With r²SCAN+rVV10, we obtain for K4Y3PaTe8 (R-3m) a largest on-site spin moment (sphere-integrated) of 1.44 Bohr magnetons.

Calculations on CaMn(HAsO4)2·2H2O (P-1) with r²SCAN+U+rVV10 yield a largest on-site spin moment (sphere-integrated) of 4.26 Bohr magnetons.

Calculations on AlFeHfNi (No. 216) with r²SCAN yield a largest on-site spin moment (sphere-integrated) of 1.56 Bohr magnetons.

Calculations on Y2C (P-3m1) with r²SCAN+rVV10 yield a largest on-site spin moment (sphere-integrated) of 0.07 Bohr magnetons.

Calculations on Nb4O5 (No. 137) with r²SCAN yield a largest on-site spin moment (sphere-integrated) of 0.17 Bohr magnetons and an altermagnetic stabilisation energy, min E_other − min E_AM of -4.3 meV per magnetic atom.

Calculations on Co4In6Mg (No. 121) with r²SCAN yield a largest on-site spin moment (sphere-integrated) of 1.63 Bohr magnetons and an altermagnetic stabilisation energy, min E_other − min E_AM of -159 meV per magnetic atom.

Calculations on Co5Hf6Rh (No. 12) with r²SCAN yield a largest on-site spin moment (sphere-integrated) of 1.13 Bohr magnetons.

Calculations on Br2Cs2I4Pa (No. 12) with r²SCAN+rVV10 yield a largest on-site spin moment (sphere-integrated) of 0.98 Bohr magnetons.